Within r2SCAN+rVV10//rev-vdW-DF2, the CHCHCCH* → C2H2* + CHC* step on the Si-terminated IrSi(011) surface, indexed with b < a < c (remark: not checked against measurements) is found to have a ΔE_rxn (species adsorbed separately) of 0.67 eV.
The reaction O-H* + HfCp2Cl2 → O-Hf(C5H5)2Cl* + HCl (HfCp2Cl2 = dichlorobis(cyclopentadienyl)hafnium) at a full inhibitor layer of butanethiol (bound by BuSH + OH* → C4H9S* + H2O; 3.3 per nm²), less one molecule per cell, on a-HfO2 with a surface OH coverage of 6.7 per nm² (1.19 nm² cell) was studied in rev-vdW-DF2//r2SCAN+rVV10 (remark: not checked against measurements; one patch of a glass that a learned potential made), where its overall reaction energy, separated reactants to separated products equals -0.06 eV.
Within RPBE//rev-vdW-DF2, the surface reaction SiN(C(CH3)(NCH3))(CH3)(ads) → Me-amd(ads) + Si(ads) on Ru(10-15) (Me-amd: N,N'-dimethylacetamidinate) (remark: not checked against measurements) is found to have a ΔE_rxn (species adsorbed separately) of -0.19 eV.
surface decomposition of SiIN(CH3)2* to SiN(CH3)2* + I* on the Si termination of TaSi2(10-12) was studied in rev-vdW-DF2 (remark: not checked against measurements; the surface itself rearranges), where its ΔE_rxn (species adsorbed separately) equals -0.31 eV.
Within ωB97M-V//r2SCAN+rVV10, the reaction HexSH → C6H13S* + H* (by S-H scission, opening one of the surface's Si-O bonds; HexSH = hexanethiol) on methylated amorphous SiO2 (a model of SiOCH), with 2.8 Si-CH3 and 1.4 OH per nm² (1.45 nm² cell) (remark: not checked against measurements; one patch of a glass that a learned potential made; the slab may have a lower form) is found to have a ΔE_r for forming the adsorbed products from the non-interacting reactants of 0.92 eV.
The reaction Cl* + H* → HCl(g) (recombinative desorption) at two neighbouring atoms of a step's edge (Si-Cl and Ge-H) on otherwise hydrogen-covered silicon (001)-(2×1) surface with SB steps in the nonrebonded configuration (4.73 nm² cell) was studied in RPBE//r2SCAN+rVV10 (remark: not checked against measurements; a state with two lone dangling bonds may have a lower, spin-polarized form; its electronic state is in doubt), where its reaction energy with products at infinite separation equals 2.23 eV.
Within rev-vdW-DF2, the reaction Rh(acac)(cod)* → Rh(acac)* + cod* on Rh(111) (acac: acetylacetonate, cod: 1,5-cyclooctadiene) (remark: this method puts whole depositions too far uphill) is found to have a ΔE_rxn (species adsorbed separately) of 0.80 eV.
surface decomposition of C2H5* to C2H4* + H* on the Si termination of NiSi2(111) was studied in r2SCAN+rVV10//rev-vdW-DF2 (remark: not checked against measurements), where its ΔE_rxn (species adsorbed separately) equals 0.53 eV.